Within r2SCAN, the (10-10) surface of In3P2As (P63mc) (10.9 Å film) is found to have a mean distance to the closest neighbouring atom of 2.541 angstrom, a separation of the film's two opposite outermost atomic planes of 9.309 angstrom and a shortest nearest-neighbor distance of 2.448 angstrom.
A (11-20)-oriented surface of TlLuPo2 (R-3m, rhombohedral) (8.8 Å slab) was studied in HSE12s, where its E_vac − E_CBM equals 3.29 eV.
Within r2SCAN, NiCo2Fe9Mn3 (Cm, monoclinic) (remark: doubtful) is found to have a heat of formation of 0.08 eV per atom.
A neutral Fe vacancy defect (site 4 of 5) in AlFe14Si (P4/mmm, tetragonal) (32-atom supercell, referenced to the pure elements) was studied in MACE-MPA-0 (machine-learned potential), where its E_form equals 2.25 eV.